First-principles data

Compound	Space group	System	Method	Remark	Result
CaNa3Se4Y	P-43m	-	PET-OMat-S (machine-learned potential)	-	lowest Γ-point phonon frequency excluding acoustic modes (imaginary reported as negative) 43.16 cm^-1
Ag3La3Sb4	I-43d	-	PET-OMat-S (machine-learned potential)	-	lowest Γ-point phonon frequency excluding acoustic modes (imaginary reported as negative) 57.13 cm^-1
Ir2MgTa	P4/mmm	-	GGA-PBEsol	-	lowest Γ-point phonon frequency excluding acoustic modes (imaginary reported as negative) 117.2 cm^-1; reflectance at 589 nm 50.92 %; real refractive index (193 nm) 1.404
Al6CrTa	P4/mmm	-	r²SCAN	doubtful	lowest Γ-point phonon frequency excluding acoustic modes (imaginary reported as negative) 140.0 cm^-1
Ag5La	F-43m	-	PET-OMAD-S (machine-learned potential)	-	lowest Γ-point phonon frequency excluding acoustic modes (imaginary reported as negative) 51.47 cm^-1
As2AuBa2Li	P-6m2	-	GGA-PBEsol	-	lowest Γ-point phonon frequency excluding acoustic modes (imaginary reported as negative) 63.17 cm^-1
Ca2O3Pb	P-3m1	-	r²SCAN	-	lowest Γ-point phonon frequency excluding acoustic modes (imaginary reported as negative) 34.82 cm^-1
B2SSbZr4	P-6m2	-	SevenNet-l3i5 (machine-learned potential)	-	lowest Γ-point phonon frequency excluding acoustic modes (imaginary reported as negative) 80.41 cm^-1
CSb2Sc4	I4/mmm	-	PET-OMat-S (machine-learned potential)	-	lowest Γ-point phonon frequency excluding acoustic modes (imaginary reported as negative) 85.54 cm^-1
Al4As6BSb	P3m1	-	PET-MAD-S 1.6 (machine-learned potential)	-	lowest Γ-point phonon frequency excluding acoustic modes (imaginary reported as negative) 23.80 cm^-1
CO2	Pnma	at 3 GPa	PET-MAD-S 1.6+D3(BJ) (machine-learned potential)	-	lowest Γ-point phonon frequency excluding acoustic modes (imaginary reported as negative) 60.71 cm^-1
AsLa2Mg2Sb2	I4/mmm	-	GGA-PBEsol	-	lowest Γ-point phonon frequency excluding acoustic modes (imaginary reported as negative) -94.53 cm^-1
AuCuInSn2	P3m1	-	HSE	-	lowest Γ-point phonon frequency excluding acoustic modes (imaginary reported as negative) 53.46 cm^-1
Be2Cd2SSe3	P3m1	-	GGA-PBEsol	-	lowest Γ-point phonon frequency excluding acoustic modes (imaginary reported as negative) 24.27 cm^-1
Ba5Ga5Si	P-6m2	-	PET-OMAD-S (machine-learned potential)	-	lowest Γ-point phonon frequency excluding acoustic modes (imaginary reported as negative) 45.32 cm^-1
H8SrY2	P4/mmm	-	GGA-PBEsol	-	lowest Γ-point phonon frequency excluding acoustic modes (imaginary reported as negative) -1004 cm^-1